Calculated properties

[r²SCAN+rVV10 shifted to the HSE06 gap] Ba₂GeTe₅ [Cm, no. 8]: computed onset above band gap = 0.25 eV, onset of direct absorption at 10 per μm = 1.51 eV, direct absorption at 589 nm = 17 per μm, efficiency of an ideal solar cell 0.5 μm thick by direct absorption = 17.1 %
[r²SCAN] Mg₂(AsO₄)F [Cc, no. 9]: distance to the next valence band = 0.00 eV
[r²SCAN] glaserite-type K₃NaCr₂O₈: quadrupole coupling size (Cr) = 6.08 MHz, highest NQR line (Cr) = 3.04 MHz
[r²SCAN+rVV10] Sr2SnSb2 [P4/mbm]: interband ε2 (0.5 eV) = 26, interband ε2 (0.75 eV) = 17, interband ε2 (1 eV) = 16, interband ε2 (1.25 eV) = 14, interband ε2 (1.5 eV) = 18, interband ε2 (2 eV) = 14